When Mn9Si2B8 [Immm] is calculated with DFT-r2SCAN, the cell volume per atom is 8.8 Å3/atom. When Ba7Ti4O15 [I4/mmm] is calculated with r2SCAN+rVV10, the average surface energy of the equilibrium crystal shape is 0.87 J/m², the proportion of the equilibrium particle surface occupied by the dominant facet type is 50 % and the elongation of the Wulff polyhedron is 1. We ran r2SCAN+U on monoclinic Mo3O8 [C2/m] and found that its max. atomic moment is 1.03 μ_B, its J_s is 0.00 T and its magnetic energy difference ΔE = E_other − E_FM (lowest-energy other order) is -23 meV per magnetic atom. We ran DFT-HSE06 on triclinic Al7TiV7BO28 [P1] and found that its calculated E_g is 2.34 eV. When the (01-15) surface of PtTe8 [R-3] is calculated with r2SCAN+rVV10, the workfunction is 4.85 eV. We ran DFT-HSE06 on Zn2VO4 [Imma] and found that its cell volume per atom is 10.6 Å3/atom. When tetragonal Ni5SbTe2 [I4/mmm] is calculated with r2SCAN+rVV10, the net magnetic moment μ is 0.00 μB per atom. When monoclinic MnSn2S2Cl2 [C2/m] is calculated with r2SCAN+rVV10, the incompressibility is 26 GPa. We ran r2SCAN+U on trigonal LiNi16IrO18 [P312] and found that its net magnetic moment μ is 0.11 μB per atom. We ran DFT-r2SCAN on Fe2CoAu [P4/nmm] and found that its modulus of elasticity in shear is 40 GPa and its Young's modulus (Y) is 110 GPa. We ran DFT-r2SCAN on triclinic Fe4GeAs3Te4 [P1] and found that its cell volume per atom is 18.1 Å3/atom. We ran DFT-r2SCAN on monoclinic Hf2TiC2 [C2/m] and found that its elongation of the Wulff polyhedron is 1.09, its Wulff shape flatness is 1.02, its proportion of the equilibrium particle surface occupied by the dominant facet type is 35 %, its average surface energy of the equilibrium crystal shape is 2.01 J/m², its formation energy ΔE_f for a 5 nm crystallite is -0.620 eV per atom and its sphericity of the equilibrium crystal shape is 0.84.